silicon, (Bi$_{\mathrm{Si}}$–N$_{\mathrm{Si}}$) defect complex, charge 0, atom: N with 3 Si at 1.84 Å, part of the defect; PBEsol ΔSCF on r2SCAN geometries (remark: such values missed their lab check; one k-point can split like atoms by about 0.3 eV); N 1s core-level shift with respect to N_Si in the -1 charge state: 0.37 eV
one H2 molecule on free-standing graphene with a six-atom hole (one ring) whose 6 rim atoms are replaced by O, in its physisorption well; r2SCAN+rVV10; centre-of-mass height above the mid-plane of the sheet: 1.91 Å; lateral offset d$_{∥}$ of the centre of mass relative to the defect centre: 0.12 Å; acute angle between the molecule's axis and the sheet's normal: 18 degrees; molecular Bader charge: 0.00 e; minimum H(molecule)–O(membrane) separation: 3.05 Å; H-H bond length in the molecule: 0.743 Å
Cl$_{2}$ adsorbed on a bare Cu$_{2}$O(111) slab, coverage 0.81 per nm², reacted: split into 2 × Cl (on Cu), 1 Cl-Cl bond opened; rev-vdW-DF2//r2SCAN+rVV10 (remark: not checked against measurements; the gap nearly closes, so it's sensitive to the cell and method; distant slab atoms move, so it may depend on the cell's size; the surface is metastable, as it has a lower form); reactive adsorption energy from the gas (negative if exothermic): -3.94 eV
gas-phase dissociative ionization e⁻ + TiCl3(NEt2) → TiCl2(NEt2)⁺ (rearranged) + Cl + 2 e⁻; PBE0-D3(BJ)//ωB97X-D3(BJ) (remark: not checked against measurements); thermochemical threshold E$_{th}$(0 K): 11.35 eV
3-atom Pt nucleus on a Ru(0001) substrate, non-reacted adsorption configuration; RPBE (remark: the same calculation in r2SCAN+rVV10 missed its lab check); energy of the heaped or upright form less the flat-lying form: 1.57 eV
Mo (110), bare, inhibitor layer of butanoic acid (bound by nPrCOOH → C4H7O* + O* + ½ H2), supercell area of 1.54 nm²; RPBE//r2SCAN+rVV10 (remark: r2SCAN+rVV10 missed its lab check on layers' densities and losses; the first product reacted further); reaction energy per newly adsorbed molecule as the surface density rises from 3.9 to 4.6 molecules/nm²: 0.14 eV
amorphous SiO2, reaction Si-O + CH3OH → Si-OCH3 + H-O of one molecule with one Si-O bond, at one 1.62 Å bond picked as typical, with the attacked Si bonded to 4 O, and the leaving O to 2 Si at an angle of 142° to the bond, in the product; r2SCAN+rVV10 (remark: a learned potential made the glass); Si(attacked)–O(leaving) distance: 3.24 Å; internuclear distance r between the attacked silicon and the oxygen of the attacking molecule: 1.60 Å; distance between the attacking molecule's oxygen and the transferring hydrogen: 2.63 Å; interatomic distance between the departing O and the migrating H: 0.97 Å
gaseous Ru(C2Me2)(CO)4⁺, doublet, cation of: (2-butyne)tetracarbonylruthenium; ωB97X-D3(BJ); shortest center-to-ligand Ru-C distance: 1.936 Å; longest Ru(center)–C(ligand) distance: 2.459 Å; min ∠C-Ru-C: 91 degrees; largest angle subtended at Ru by two C atoms: 171 degrees; smallest C-Ru-C2Me2 angle: 87 degrees; largest C-Ru-C2Me2 angle: 163 degrees
CH$_{4}$* on Ir(111); rev-vdW-DF2; internal C-H bond length of the adsorbate: 1.10 Å
rhodium silicide (Pnma), v$_{\mathrm{Rh}}$ center; r2SCAN meta-GGA (remark: not checked against measurements; a lower path may exist); activation volume of migration along the c axis: 4.5 Å3; attempt frequency ν* along the c axis (Vineyard): 200 THz; magnitude of the imaginary frequency at the saddle point along c: 3.5 THz
surface reaction Co(CH$_{2}$CHCH$_{2}$)(CO)$_{3}$_ads → Co(CO)$_{3}$_ads + CH$_{2}$CHCH$_{2}$_ads at the Co/Si-terminated (100) surface of CoSi; r2SCAN+rVV10//rev-vdW-DF2 (remark: this method puts whole depositions too far uphill; the energy of spin polarization is rev-vdW-DF2's; the slab's lower magnetic state isn't used); energy of reaction with all species adsorbed separately: -1.70 eV
nickel disilicide, (113) face, unreconstructed fluorite lattice, miscut from (111), terraces capped by a whole Si-Ni-Si triple layer, third most favourable edge in PBEsol with chemical potentials halfway between their limits, 4-coordinate Ni as the most undercoordinated atom, 1 Si atom missing per repeat compared with the bulk and terraces; RPBE on rescaled PBEsol geometries (remark: not checked against measurements); specific surface energy (chemical potentials midway between the pure elements' limits): 1.24 J m-2
a shorted capacitor of tetragonal (P4mm) PbTiO3 (001) between V(001) electrodes, 17 cation planes thick, ending in TiO2, bcc V strained to fit the film, abrupt single-domain model; RPBE on r2SCAN+rVV10 geometries (remark: not checked against measurements; the electrode is strained by up to 7.9%; sensitive to the k-mesh; carriers spilled into the film in r2SCAN+rVV10, so barriers and fields reflect a pinned band edge, not the interface); out-of-plane electric field in the film (negative when opposite to the polarization): -0.9 MV/cm
copper (Fm-3m), suspended (111)-oriented film, 3.1 nm in thickness,, 15 atomic planes, ordered array of 9 F adatoms per nm² on the upper surface; r2SCAN meta-GGA; z(F) − z(highest film atom): 1.33 Å; closest contact distance from adsorbed fluorine to any copper atom: 1.95 Å
the gas-phase dissociation CF3CHFCHF2⁺ → CHF2CHF⁺ + CF3, parent molecule: 1,1,1,2,3,3-hexafluoropropane; ωB97M-V//ωB97X-D3(BJ) (remark: not checked against measurements); E$_{diss}$ at 0 K: 1.50 eV
V_O–H complex with a single H in low-density a-InGaZnO$_{4}$ (density 5.53 g/cm³); r2SCAN meta-GGA (remark: a learned potential made the glass; not checked against measurements; the RPA puts such levels lower in energy; some of its traps are shallow in r2SCAN, and may ionise in a larger cell); standard deviation over sites of the Fermi level at which charge states +1 and -1 have equal formation energy: 0.28 eV; site-to-site standard deviation of the +1/-1 thermodynamic transition level, allowing any energy-lowering hop in each charge state: 0.24 eV
cubic yttrium oxide, v$_{\mathrm{O}}$ center, charge +2, atom: Y with 5 O at 2.13 to 2.27 Å, 2.6 Å from the defect; r2SCAN meta-GGA; QTAIM atomic charge of Y in the ground state: 2.16 e; Δq$_{Bader}$(Y) relative to the pristine bulk: -0.04 e
amorphous In-Ga-Zn-O (In:Ga:Zn = 5:1:3), O atom (bonded to 2 In and 2 Zn; 3.58 Å from the defect) at interstitial H (charge -1; as H on metal; nearest metals Zn at 1.7 Å, In at 1.7 Å, Zn at 2.5 Å, In at 3.1 Å and In at 3.3 Å); LAK on r2SCAN geometries (remark: such values missed their lab check; a learned potential made the glass; usually not the lowest form at this charge); NQCC C_Q for ¹⁷O: 2.04 MHz
Ce-substituted Hf$_{0.5}$Zr$_{0.5}$O$_{2}$ with the tetragonal P42/nmc structure and an Ce cation fraction of 6.25%, lattice-matched to the polar phase's (001) plane under -3% biaxial strain, own minimum-energy orientation, cation disorder from a single Hf$_{15}$Zr$_{15}$Ce$_{2}$O$_{64}$ SQS; r2SCAN+rVV10; Ce effective coordination number: 7.5; average bond length of Ce: 2.272 Å; Hf effective coordination number: 6.4; average bond length of Hf: 2.121 Å; Zr effective coordination number: 6.7; average bond length of Zr: 2.142 Å
amorphous ternary oxide containing indium and zinc in a mole ratio of 1 to 2, In atom (neighbours O at 2.08, 2.09, 2.22 and 2.27 Å; nearest metal Zn at 2.97 Å; 1.92 Å from the defect) with the most spin in its sphere at an O vacancy holding one H (charge 0; as H on metal; the missing O was bonded to 1 In and 3 Zn; nearest metals In at 1.9 Å, Zn at 1.9 Å, In at 2.4 Å, In at 2.6 Å and Zn at 3.2 Å); r2SCAN meta-GGA (remark: a learned potential made the glass; it may ionize in a larger cell; this form is never the stable one in HSE06); atomic s spin population ρ$_{s}$ in the PAW sphere: 0.058 electrons; spin-up minus spin-down p occupancy of the atom's PAW sphere: 0.042 electrons; local d spin magnetization in the PAW sphere: 0.007 electrons
the gas-phase dissociative ionization e⁻ + MoCpH → MoCp⁺ + H + 2 e⁻; B2GP-PLYP-D3(BJ)//ωB97X-D3(BJ) (remark: not checked against measurements; a ground state's spin is unsure); thermochemical threshold E$_{th}$(0 K): 8.81 eV
Zr–N bond breaking by OH⁻(aq) in the ZrF$_{3}$-NHZr(OH)$_{3}$ cluster model of an oxidized Zr nitride surface, 3 extra explicit H2O, [etchant] = 1 M, hydrolysis pathway; LC-ωPBE-D3(BJ)/SMD//B3LYP-D4 (remark: this method missed its lab check; includes the metal's uptake of water; the metal may hold too few waters; forms with a further bridge, which can be much lower, were left out); G(reactant complex) − G(separated reactants) at 25 °C: -187.3 kJ/mol; ΔG‡ (Zr–N cleavage, 25 °C, vs. separated reactants): -141.3 kJ/mol; Gibbs free energy of the product complex relative to the separated reactants at 25 °C: -245.0 kJ/mol
H_i near the SiO$_{2}$/4H-SiC interface, polar (0001) and (000-1) faces, 1.6 Å into the amorphous SiO2 from interface 1, the Si face, (0001), of 4H-SiC against SiO2, bonded to 1 O at charge +1, bonded to 1 Si at charge -1, Fermi level at the VBM of 4H-SiC, against H2 molecules; HISS (remark: one site in one model; not checked against measurements); E^f (q = +1): -1.32 eV
conversion of [Ga(C$_{2}$H$_{6}$O$_{7}$P$_{2}$)(OH)(H$_{2}$O)$_{3}$] to [Ga(C$_{2}$H$_{5}$O$_{7}$P$_{2}$)(OH)(H$_{2}$O)$_{2}$]⁻ in water by H⁺ dissociation coupled with H$_{2}$O elimination, ligand, in any protonation state: 1-hydroxyethane-1,1-diphosphonate; r2SCAN-D4/SMD//B3LYP-D4 with no outer waters and a literature proton hydration energy (remark: the same calculation in ωB97M-V/SMD missed its lab check; the method's mean absolute error on like measurements is 4.0 log units); acid dissociation constant (pKa) at 25 °C: 2.6